Simulation summary

r²SCAN+rVV10 predicts that triclinic C₁₆H₈Cl₃Cu₂N₄S₄Se₄ [No. 2] has a field gradient Vzz (Cu) of -4.15 ×10²¹ V/m², a field gradient's asymmetry (Cu) of 0.47, a quadrupole coupling size (Cu) of 22.1 MHz and a highest NQR line (Cu) of 11.4 MHz.
DFT-r2SCAN predicts that monoclinic Ag₄SeF [No. 11] has a field gradient Vzz (Se) of -15.8 ×10²¹ V/m², a field gradient's asymmetry (Se) of 0.42, a field gradient Vzz (F) of 7.26 ×10²¹ V/m² and a field gradient's asymmetry (F) of 0.23.
DFT-r2SCAN gives tetragonal Ca₄Ag [No. 122] a field gradient Vzz (Ca) of -1.72 ×10²¹ V/m², a field gradient's asymmetry (Ca) of 0.47, a quadrupole coupling size (Ca) of 1.70 MHz, a highest NQR line (Ca) of 0.355 MHz, a field gradient Vzz (Ag) of -5.28 ×10²¹ V/m² and a field gradient's asymmetry (Ag) of 0.00.
DFT-r2SCAN gives Pd8Ga2Ge [C2/m] a field gradient Vzz (Ga) of 2.93 ×10²¹ V/m², a field gradient's asymmetry (Ga) of 0.03, a quadrupole coupling size (Ga) of 12.1 MHz, a highest NQR line (Ga) of 6.07 MHz, a field gradient Vzz (Ge) of -1.72 ×10²¹ V/m² and a field gradient's asymmetry (Ge) of 0.84.
r²SCAN+rVV10 gives monoclinic Ba₂SrIn₂Bi₄ [No. 12] a field gradient Vzz (Ba) of 1.51 ×10²¹ V/m², a field gradient's asymmetry (Ba) of 0.23, a quadrupole coupling size (Ba) of 8.61 MHz, a highest NQR line (Ba) of 4.34 MHz, a field gradient Vzz (Sr) of 1.91 ×10²¹ V/m² and a field gradient's asymmetry (Sr) of 0.96.
r²SCAN+U gives trigonal RbAgPuCl₆ [No. 163] a field gradient Vzz (Rb) of -2.14 ×10²¹ V/m², a field gradient's asymmetry (Rb) of 0.20, a quadrupole coupling size (Rb) of 6.90 MHz, a highest NQR line (Rb) of 3.47 MHz, a field gradient Vzz (Ag) of 1.21 ×10²¹ V/m² and a field gradient's asymmetry (Ag) of 0.35.
r²SCAN+rVV10 gives cubic Ba₂ScZrSe₆ [No. 225] a field gradient Vzz (Ba) of 0.00 ×10²¹ V/m², a field gradient Vzz (Sc) of 0.00 ×10²¹ V/m², a field gradient Vzz (Zr) of 0.00 ×10²¹ V/m², a field gradient Vzz (Se) of -6.45 ×10²¹ V/m² and a field gradient's asymmetry (Se) of 0.00.
r²SCAN+rVV10 predicts that triclinic C₇H₁₀FO₇PS [No. 2] has a field gradient Vzz (F) of 27.3 ×10²¹ V/m² and a field gradient's asymmetry (F) of 0.20.
r²SCAN+U predicts that tetragonal Ba₂ScMoO₆ [No. 139] has a field gradient Vzz (Ba) of -3.64 ×10²¹ V/m², a field gradient's asymmetry (Ba) of 0.00, a quadrupole coupling size (Ba) of 20.7 MHz, a highest NQR line (Ba) of 10.4 MHz, a field gradient Vzz (Sc) of 2.01 ×10²¹ V/m² and a field gradient's asymmetry (Sc) of 0.02.
DFT-r2SCAN gives hauerite (MnS₂) a field gradient Vzz (Mn) of 0.50 ×10²¹ V/m², a field gradient's asymmetry (Mn) of 0.59, a quadrupole coupling size (Mn) of 4.03 MHz, a highest NQR line (Mn) of 1.14 MHz, a field gradient Vzz (S) of 24.2 ×10²¹ V/m² and a field gradient's asymmetry (S) of 0.01.
DFT-r2SCAN predicts that rhombohedral La₁₂Co₇Al [No. 148] has a field gradient Vzz (Al) of 1.99 ×10²¹ V/m², a field gradient's asymmetry (Al) of 0.00, a quadrupole coupling size (Al) of 7.04 MHz and a highest NQR line (Al) of 2.11 MHz.
DFT-r2SCAN predicts that monoclinic MgPd₆As₂ [No. 12] has a field gradient Vzz (Mg) of 0.70 ×10²¹ V/m², a field gradient's asymmetry (Mg) of 0.09, a quadrupole coupling size (Mg) of 3.39 MHz, a highest NQR line (Mg) of 1.02 MHz, a field gradient Vzz (As) of 3.61 ×10²¹ V/m² and a field gradient's asymmetry (As) of 0.75.
DFT-r2SCAN gives Pd3Bi2Sb2 [C2/m] a field gradient Vzz (Bi) of -26.6 ×10²¹ V/m², a field gradient's asymmetry (Bi) of 0.90, a quadrupole coupling size (Bi) of 271 MHz, a highest NQR line (Bi) of 42.2 MHz, a field gradient Vzz (Sb) of -6.03 ×10²¹ V/m² and a field gradient's asymmetry (Sb) of 0.33.
DFT-r2SCAN predicts that huanzalaite (MgWO₄) has a field gradient Vzz (Mg) of 0.45 ×10²¹ V/m², a field gradient's asymmetry (Mg) of 0.23, a quadrupole coupling size (Mg) of 2.17 MHz, a highest NQR line (Mg) of 0.644 MHz, a field gradient Vzz (W) of 20.0 ×10²¹ V/m² and a field gradient's asymmetry (W) of 0.68.
DFT-r2SCAN predicts that tetragonal ScTi₄Fe₅ [No. 123] has a field gradient Vzz (Sc) of -1.64 ×10²¹ V/m², a field gradient's asymmetry (Sc) of 0.00, a quadrupole coupling size (Sc) of 8.72 MHz and a highest NQR line (Sc) of 1.87 MHz.
DFT-r2SCAN predicts that Ba3TiNb4O15 [P4bm] has a field gradient Vzz (Ti) of -1.10 ×10²¹ V/m², a field gradient's asymmetry (Ti) of 1, a quadrupole coupling size (Ti) of 6.57 MHz, a highest NQR line (Ti) of 1.26 MHz, a field gradient Vzz (Nb) of -4.64 ×10²¹ V/m² and a field gradient's asymmetry (Nb) of 0.54.